First-principles data

- RbPbAsCl6 in P312: r²SCAN+rVV10 average net Bader charge per Rb atom 0.88 e, average net Bader charge per Pb atom 1.34 e, average net Bader charge per As atom 1.38 e, average net Bader charge per Cl atom -0.60 e
- Heusler Cu2TiIn: r2SCAN Cu 3d PDOS at EF (states/eV/Cu atom) 0.090, Ti 3d PDOS at EF (states/eV/Ti atom) 1.25, In 5s PDOS at EF (states/eV/In atom) 0.008, In 5p PDOS at EF (states/eV/In atom) 0.17
- Ta2WSe6 in C2/m, no. 12: r²SCAN+rVV10 C44 33.7 GPa, C55 39.1 GPa, C66 23.9 GPa, C15 19.0 GPa, C25 3.6 GPa, C35 32.7 GPa
- Nb5Ru6Sb in Immm, no. 71: r2SCAN ε1 at 633 nm 15, optical dielectric constant (imaginary part, 633 nm) 36
- MgZr2Pt9 in P4/mmm, no. 123: r2SCAN ⟨ε2^inter⟩ (800–2500 nm) 22
- In3SbTe6 in P21/m, no. 11: r²SCAN+rVV10 theoretical Eg 0.17 eV
- SrNiZn2Ga in Imm2, no. 44: r2SCAN per-atom electron population of the occupied Ni(3d) states 9.0, occupied Ni 3d band centre relative to EF -1.46 eV, per-atom electron population of the occupied Zn(3d) states 10, occupied Zn 3d band centre relative to EF -7.42 eV, per-atom electron population of the occupied Ga(4s) states 1.6, occupied Ga 4s band centre relative to EF -6.46 eV
- V3Ni2Rh3 in Pmmm, no. 47: r2SCAN average volume of vanadium atoms by Bader partitioning 9.8 Å3, average volume of nickel atoms by Bader partitioning 12.0 Å3, average volume of rhodium atoms by Bader partitioning 15.8 Å3
- indium beta-alumina (InAl11O17): r2SCAN energy separation ΔE to the next valence band 0.00 eV
- Zr4RuRh3 in I4/mmm, no. 139: r2SCAN dNN(Zr–Rh) 2.80 Å, dNN(Zr–Ru) 2.83 Å
- Sc2PdSn in P21/m, no. 11: r2SCAN lightness in the CIE L*a*b* color space 76, a* (CIELAB colour) 2, yellowness (b*) 8, C* (CIELAB color) 9
- Y3AgO6 in P-1, no. 2: HSE06 theoretical Eg 2.46 eV
- BaMgAuZn2 in Imm2: r2SCAN bare intraband plasma frequency ħω_p 5.00 eV, smallest principal value of unscreened ħω_p 4.60 eV, lowest plasmon energy ħω_pl 9.21 eV, −ε1/ε2 at 633 nm 1.3, solar absorptance αs (opaque) 29 %, daylight transmittance of a 10 nm film 39 %
- TiAu4 in I4/m, no. 87: r2SCAN Fermi-level DOS including spin-orbit effects 0.41 per eV per atom
- K2NaBrF2 in P4/mmm, no. 123: r2SCAN energy separation ΔE to the next valence band 0.00 eV
- Sn3As2Se6 in P-3: HSE06 theoretical lowest direct bandgap 0.70 eV, theoretical SOC-corrected band gap 0.21 eV, theoretical min. direct gap (incl. SOC) 0.67 eV
- MnAl(HPO4)2(OH)·6H2O in P-1: r²SCAN+U+rVV10 shifted to the HSE06 gap static refractive index n(0) 1.54, electronic dielectric constant 2.36, real refractive index (589 nm) 1.55, Δn (long-wavelength limit) 0.020, birefringence at a wavelength of 589 nm 0.021, Abbe number 85 [experiment: refractive index 1.544 (sinkankasite, at 589 nm, greatest principal value)]
- C14 Laves phase PrMn2: r2SCAN enthalpy of formation 0.02 eV/atom
- CaIrCuGe2 in I-4m2: r2SCAN ε1 at 633 nm -5.6, optical dielectric constant (imaginary part, 633 nm) 7.0
- CsCdNpTe3 in Cmcm, no. 63: r²SCAN+rVV10 shifted to the HSE06 gap refractive index along the a axis at 589 nm 3.11, index of refraction along b at a wavelength of 589 nm 2.58, refractive index nc at 589 nm 2.90
- MnPt2Zn in I4/mmm: r2SCAN largest local spin moment inside an integration sphere 4.01 Bohr magnetons
- Li5Mn5O12 in C2/m, no. 12: r²SCAN+U me* 3.20 m_e
- KMnPaO5 in C2/c, no. 15: HSE06 theoretical lowest direct bandgap 2.20 eV, theoretical SOC-corrected band gap 2.09 eV
- LaAsTe in P4/nmm: r²SCAN+rVV10 lightness in the CIE L*a*b* color space 57, a* (CIELAB colour) 19, yellowness (b*) -3, C* (CIELAB color) 19